1. uncovered (-111) face of HfO₂ in the monoclinic phase, one impact of a neutral 25 eV Br atom, normal incidence, aimed 0.1 Å from the highest Hf atom, on a line passing 1.69 Å from O at the top and 0.10 Å from Hf 0.9 Å below the top, slab at 0 K, at the moment of greatest force on the projectile: r2SCAN+rVV10 on r2SCAN geometries (remark: not checked against measurements; one trajectory, not a mean) potential energy (relative to the slab at rest and the projectile far away) 17.45 eV
2. RuTi (space group Pm-3m, no. 221), vacancy-mediated Au diffusion, substituting for Ru, as a complex with a vacant Ru site: RPBE on r2SCAN geometries (remark: not checked against measurements) solute-vacancy binding energy (positive if they attract) 0.24 eV
3. reduced-density amorphous SiO₂, reaction Si-O + NH3 → Si-NH2 + H-O of one molecule with one Si-O bond, attack on Si bonded to 4 O, cleaving one typical 1.61 Å bond to O that bridges 2 Si at 146°: transition-state theory on r2SCAN+rVV10 (remark: not checked against measurements; the glass is a bond-switching model; may be several orders of magnitude too high; rough, as the saddle's unstable mode wasn't resolved; the starting state may be no true minimum; no tunnelling or back reaction) log10 of the rate constant in s⁻¹ (once the molecule is beside the bond, 25 °C) -24.7
4. third transition state for neutral hydrolysis of the Si-O bond of Si(OH)F₂-OSiH₃, a cluster model of SiO₂, in pure water, 2 further explicit waters, in pure water, associative path; at this point: Si-O breaks: ωB97M-V/SMD//B3LYP-D4 Si-O Wiberg bond order (bond to the leaving group) 0.21, intrinsic atomic orbital charge on the central Si 2.00 e, intrinsic atomic orbital charge on the leaving O -0.86 e
5. amorphous ternary oxide containing indium and gallium in a mole ratio of 2 to 1, O atom (neighbours Ga at 2.08 Å (which has 5 O), In at 2.17 Å (4 O), In at 2.25 Å (5 O), In at 2.32 Å (6 O); 3.05 Å from the defect) at an O vacancy (charge +2; the missing O was bonded to 3 In; nearest metals In at 2.3 Å, In at 2.6 Å, Ga at 2.9 Å, In at 3.3 Å and Ga at 3.4 Å): r2SCAN with half a core hole (remark: such values missed their lab check; a learned potential made the glass) shift of the onset of the O K-edge absorption (relative to the same atom without the defect) -0.17 eV, shift of the centroid of the O K-edge absorption (relative to the same atom without the defect) -0.35 eV
6. initially bare Al(111), then modified (added F: 7.3 per nm²), recoil ejection of AlF from the surface, kick along the outward normal to the group AlF as a whole with ligands that it shared with its neighbours, which has 7 Al-Al and 1 F-Al bonds to the surface and whose Al lies 4.69 Å below the highest atom, 0.83 nm² cell at 0 K, one trajectory after a recoil of 5.364 eV: r2SCAN molecular dynamics kinetic energy of the AlF along the normal (at 126.13 fs) 0.50 eV, kinetic energy of the AlF along the normal (at 168.63 fs) 0.25 eV, kinetic energy of the AlF along the normal (at 224.2 fs) 0.15 eV, kinetic energy of the AlF along the normal (at 289.58 fs) 0.13 eV, kinetic energy of the AlF along the normal (at 358.23 fs) 0.11 eV
7. bare (010)-oriented β-Ga₂O₃ surface, surface Ga atom (bonded to 3 O, and to Cl of the adsorbate; 0.2 Å below the adsorbate-free surface's top heavy atom) beside reacted AlMe2Cl (split into CH3AlCl (on Ga and O) and CH3 (on Ga)), adsorbed at a surface density of 0.73 × 10¹⁴ per cm²: r2SCAN+rVV10 (remark: the surface is metastable, as it has a lower form; other products may be lower) shortest bond length Ga-O 1.75 Å, longest bond length Ga-O 1.87 Å, bond length Ga-Cl (to the adsorbate) 2.36 Å
8. P_In point defect near the interface of a coherent In₀.₅Ga₀.₅As epilayer on InP(001), depth 6.8 Å in InP from interface 1, 4 P nearest neighbours: HSE06 hybrid DFT (remark: one site in one model; one charge is only metastable; this method missed its lab check; includes rebonding) vertical level above valence band of In0.5Ga0.5As (charge -1 to 0) 0.89 eV, relaxation energy after the vertical transition (charge -1 to 0) 0.38 eV, mass-weighted displacement ΔQ between the charge states (0/-1) 10.2 amu^½ Å